Calculated properties

When the (110) Ni5Fe4Mn surface [P4/m, #83] (11.7 Å thick) is calculated with DFT-PBEsol, the net spin moment is 1.67 μB per atom. We ran DFT-PBEsol on AlTiBr5Cl [P1, #1] and found that its net spin moment is 0.12 μB per atom. We ran HSE03 on the (110) inverse Heusler CoMn2Sb surface (8.3 Å thick) and found that its net spin moment is 2.40 μB per atom. When the (110) facet of zircon-type yttrium chromate(V) (5.0 Å thick) is calculated with DFT (r2SCAN), the net spin moment is 0.17 μB per atom. We ran DFT (r2SCAN) on FeNb [Pm-3m, #221] and found that its net spin moment is 0.55 μB per atom. When SnNi2Ce2 [Immm, #71] is calculated with PBEsol+SOC, the net spin moment is 0.12 μB per atom. When the (110) Fe4MoHf5 surface [P4/mmm, #123] (6.6 Å thick) is calculated with DFT (r2SCAN), the net spin moment is 0.60 μB per atom. We ran hybrid DFT (HSE06) on CsTiSe2 [C2/c] and found that its net spin moment is 0.25 μB per atom.